Relaxed structures from a DFT study of Al(CH3) adsorbed on Al-terminated Ni2Al3(10-11)

They can include metastable forms and reference structures, such as a clean host or a free molecule. Learned potentials proposed many of the starting structures, and made any amorphous part.

A slab (Al61CH3Ni30), relaxed in rev-vdW-DF2 with the first 50 atoms held:
95
Lattice="11.7163 0 0 -5.5533 10.3166 0 0 0 25" pbc="T T F"
Al 5.361 1.13 6
Al 1.908 3.193 6
Al -1.546 5.256 6
Al 6.716 7.32 6
Al 3.262 9.383 6
Al 2.685 0.572 6.107
Al 8.154 1.882 6.054
Al -0.769 2.635 6.107
Al 4.7 3.946 6.054
Al 7.493 4.698 6.107
Al 1.246 6.009 6.054
Al 4.039 6.762 6.107
Al -2.208 8.072 6.054
Al 0.585 8.825 6.107
Al 6.055 10.136 6.054
Ni 9.837 0.777 7.418
Ni 6.383 2.841 7.418
Ni 2.929 4.904 7.418
Ni -0.524 6.967 7.418
Ni -3.978 9.031 7.418
Ni 7.162 0.221 7.528
Ni 3.708 2.284 7.528
Ni 0.254 4.348 7.528
Ni -3.2 6.411 7.528
Ni 5.063 8.474 7.528
Al 2.598 0.427 8.839
Al -0.856 2.49 8.839
Al 7.407 4.553 8.839
Al 3.953 6.617 8.839
Al 0.499 8.68 8.839
Al 5.391 1.179 8.892
Al 8.184 1.932 8.946
Al 1.937 3.243 8.892
Al 4.73 3.995 8.946
Al -1.517 5.306 8.892
Al 1.276 6.059 8.946
Al 6.746 7.369 8.892
Al -2.178 8.122 8.946
Al 3.292 9.433 8.892
Al 6.085 10.185 8.946
Ni 7.074 0.074 10.257
Ni 3.62 2.138 10.257
Ni 0.166 4.201 10.257
Ni -3.287 6.264 10.257
Ni 4.975 8.328 10.257
Ni 0.945 1.582 10.366
Ni 9.207 3.645 10.366
Ni 5.753 5.708 10.366
Ni 2.299 7.771 10.366
Ni -1.155 9.835 10.366
Al 8.092 1.804 11.635
Al 1.207 5.917 11.635
Al -2.262 7.987 11.636
Al 6.006 10.047 11.636
Al -0.849 2.503 11.698
Al 4.638 3.841 11.69
Al 7.419 4.574 11.705
Al 3.965 6.637 11.705
Al 0.507 8.692 11.698
Al 2.631 0.482 11.761
Al 5.412 1.207 11.81
Al 1.952 3.274 11.811
Al -1.488 5.347 11.759
Al 6.767 7.404 11.766
Al 3.314 9.477 11.759
Ni 0.832 1.388 13.159
Ni 6.431 2.94 13.225
Ni 9.113 3.461 13.181
Ni 2.994 4.993 13.225
Ni 5.648 5.532 13.197
Ni 2.183 7.601 13.181
Ni -1.272 9.644 13.159
Ni 9.868 0.864 13.257
Ni -0.463 7.035 13.257
Ni -3.94 9.094 13.261
Al 7.965 1.633 14.411
Al -0.71 2.682 14.449
Al 1.117 5.724 14.411
Al -2.351 7.803 14.416
Al 0.599 8.9 14.449
Al 5.886 9.881 14.416
Al 7.534 4.739 14.47
Al -1.543 5.229 14.454
Al 4.056 6.817 14.47
Al 6.701 7.295 14.469
Al 3.236 9.373 14.454
Al 2.64 0.497 14.6
Al 5.324 1.124 14.563
Al 1.92 3.158 14.564
Al 4.62 3.81 14.588
Al 3.622 2.144 16.366
C 3.665 2.215 18.345
H 4.676 1.992 18.716
H 3.38 3.215 18.704
H 2.97 1.482 18.776

A slab (Al61CH3Ni30), relaxed in rev-vdW-DF2 with the first 50 atoms held:
95
Lattice="11.7163 0 0 -5.5533 10.3166 0 0 0 25" pbc="T T F"
Al 5.361 1.13 6
Al 1.908 3.193 6
Al -1.546 5.256 6
Al 6.716 7.32 6
Al 3.262 9.383 6
Al 2.685 0.572 6.107
Al 8.154 1.882 6.054
Al -0.769 2.635 6.107
Al 4.7 3.946 6.054
Al 7.493 4.698 6.107
Al 1.246 6.009 6.054
Al 4.039 6.762 6.107
Al -2.208 8.072 6.054
Al 0.585 8.825 6.107
Al 6.055 10.136 6.054
Ni 9.837 0.777 7.418
Ni 6.383 2.841 7.418
Ni 2.929 4.904 7.418
Ni -0.524 6.967 7.418
Ni -3.978 9.031 7.418
Ni 7.162 0.221 7.528
Ni 3.708 2.284 7.528
Ni 0.254 4.348 7.528
Ni -3.2 6.411 7.528
Ni 5.063 8.474 7.528
Al 2.598 0.427 8.839
Al -0.856 2.49 8.839
Al 7.407 4.553 8.839
Al 3.953 6.617 8.839
Al 0.499 8.68 8.839
Al 5.391 1.179 8.892
Al 8.184 1.932 8.946
Al 1.937 3.243 8.892
Al 4.73 3.995 8.946
Al -1.517 5.306 8.892
Al 1.276 6.059 8.946
Al 6.746 7.369 8.892
Al -2.178 8.122 8.946
Al 3.292 9.433 8.892
Al 6.085 10.185 8.946
Ni 7.074 0.074 10.257
Ni 3.62 2.138 10.257
Ni 0.166 4.201 10.257
Ni -3.287 6.264 10.257
Ni 4.975 8.328 10.257
Ni 0.945 1.582 10.366
Ni 9.207 3.645 10.366
Ni 5.753 5.708 10.366
Ni 2.299 7.771 10.366
Ni -1.155 9.835 10.366
Al 4.68 3.866 11.641
Al 1.197 5.926 11.648
Al -2.257 7.99 11.647
Al 5.994 10.08 11.641
Al 2.592 0.447 11.705
Al 8.084 1.764 11.683
Al 3.974 6.621 11.705
Al 0.519 8.714 11.732
Al 5.395 1.225 11.758
Al -0.8 2.546 11.77
Al 1.991 3.284 11.763
Al 7.429 4.629 11.77
Al -1.496 5.341 11.781
Al 6.757 7.436 11.764
Al 3.33 9.457 11.758
Ni 9.101 3.467 13.018
Ni 9.848 0.866 13.222
Ni 6.457 2.892 13.222
Ni 2.196 7.594 13.191
Ni -1.262 9.66 13.191
Ni 0.807 1.396 13.281
Ni 3.01 5 13.265
Ni 5.655 5.499 13.281
Ni -0.484 7.034 13.258
Ni -3.932 9.147 13.265
Al 2.801 0.728 14.428
Al 5.539 1.036 14.435
Al 4.511 3.556 14.382
Al 1.101 5.768 14.432
Al 4.122 6.938 14.428
Al -2.351 7.83 14.432
Al 3.096 9.495 14.435
Al 5.801 9.784 14.382
Al 1.809 3.232 14.455
Al -1.583 5.194 14.486
Al 6.797 7.252 14.455
Al 0.556 8.775 14.528
Al 8.16 1.893 14.73
Al -0.874 2.591 14.66
Al 7.506 4.585 14.659
Al 9.177 3.588 16.524
C 9.396 3.948 18.458
H -1.282 4.229 18.69
H 8.739 4.768 18.784
H 9.146 3.054 19.05
